Simulation summary

We ran r²SCAN ΔSCF on HSE06 geometries on an N atom (bonded to 1 H at 1.03 Å and 3 Si at 1.87 to 1.96 Å; bonded to the added H; 0.9 Å into the 4H-SiC from the interface at the C face (000-1) of 4H-SiC) at interstitial H (charge +1; 0.1 Å into the amorphous SiO2 from the interface at the C face (000-1) of 4H-SiC) in a stack of nitrided SiO2 on the 4H-SiC{0001} faces (remark: atoms' shifts narrowly missed their lab check; one small model of the interface) and found that its N 1s BE (vs. 4H-SiC VBM, calibrated to one measured line) is 399.30 eV.

We ran PBEsol on HSE06 geometries on Mo on Ge's site in diamond-cubic Ge (Fd-3m) (at the measured lattice, charge 0, spin 1, about Td symmetry) and found that its summed spin population Σρ(Ge) is 0.32 electrons and its summed spin population Σρ(Mo) is 1.68 electrons.

When the removal of one surface atom as PdBr2(g) on Pd(111) surface carrying 15.3 adsorbed bromine atoms per nm², with no termination before adsorption (lateral cell area of 0.79 nm²) is calculated with rev-vdW-DF2//r²SCAN+rVV10 (remark: not checked against measurements; a rebuilt layer, which a real surface needn't reach; an upper bound; its electronic state is in doubt; r2SCAN+rVV10's magnetism here may be an artefact), the removal energy of the most easily removed site found, with surface species providing any ligands is 2.93 eV.

We ran r²SCAN on an In atom (with a share of the trapped electrons; neighbours O at 2.15, 2.23, 2.29 and 2.31 Å; nearest metal Zn at 2.72 Å; 1.51 Å from the defect) at an O vacancy (charge 0; the missing O was bonded to 2 In and 2 Zn; nearest metals In at 1.5 Å, Zn at 1.8 Å, Zn at 2.2 Å, Ga at 3.0 Å and In at 3.1 Å) in amorphous In-Ga-Zn oxide (In:Ga:Zn = 1:1:4) (remark: not checked against measurements; a learned potential made the glass; with the core hole its sign may differ) and found that its In 1s binding energy shift in the initial-state approximation, relative to the In mean in the pristine film is -0.03 eV and its initial-state In 1s core-level binding energy shift relative to the same atom in the defect-free structure is 0.27 eV.

We ran binary-encounter-Bethe (BEB) theory on G0W0 levels//ωB97X-D3(BJ) on gaseous PdF(acac) (name: (acetylacetonato)fluoropalladium) (remark: not checked against measurements) and found that its rate coefficient for ionization by electron impact (Maxwell–Boltzmann distribution, k_BT_e = 2 eV) is 4.8e-16 m³/s, its rate coefficient for ionization by electron impact (Maxwell–Boltzmann distribution, k_BT_e = 3 eV) is 3.9e-15 m³/s, its rate coefficient for ionization by electron impact (Maxwell–Boltzmann distribution, k_BT_e = 5 eV) is 2.6e-14 m³/s and its rate coefficient for ionization by electron impact (Maxwell–Boltzmann distribution, k_BT_e = 10 eV) is 1.4e-13 m³/s.

When an O atom (bonded to 1 Ga and 3 Zn; 2.65 Å from the defect) at an O vacancy (charge +2; the missing O was bonded to 1 Ga and 3 Zn; nearest metals Ga at 1.8 Å, Zn at 2.2 Å, Zn at 2.3 Å, Zn at 2.3 Å and Zn at 3.1 Å) in gallium zinc oxide (amorphous, 1 Ga per 2 Zn) is calculated with LAK on r²SCAN geometries (remark: such values missed their lab check; a learned potential made the glass), the NQCC C_Q for ¹⁷O is 2.79 MHz.

We ran transition-state theory with Eckart tunneling on ωB97M-V//ωB97X-D3(BJ) on the ligand-exchange pathway from NbBr5 + SiH2Cl2 to NbHBr4 + SiHBrCl2 in the gas phase (remark: not checked against measurements) and found that its log10 k at 100 °C (high-pressure limit, k in cm³ molecule⁻¹ s⁻¹) is -24.3, its log10 k at 200 °C (high-pressure limit, k in cm³ molecule⁻¹ s⁻¹) is -22.5, its log10 k at 300 °C (high-pressure limit, k in cm³ molecule⁻¹ s⁻¹) is -21.2 and its log10 k at 400 °C (high-pressure limit, k in cm³ molecule⁻¹ s⁻¹) is -20.3.

We ran r²SCAN on an O atom (bonded to 1 In, 1 Ga and 1 Zn; 3.18 Å from the defect) at interstitial H (charge +1; as a hydroxyl; nearest metals Ga at 2.4 Å, In at 2.7 Å, Ga at 3.0 Å, Zn at 3.1 Å and Ga at 3.4 Å) in amorphous In-Ga-Zn oxide (In:Ga:Zn = 1:4:1) (remark: such values missed their lab check; a learned potential made the glass) and found that its NQCC C_Q for ¹⁷O is 5.66 MHz and its electric field gradient asymmetry parameter is 0.82.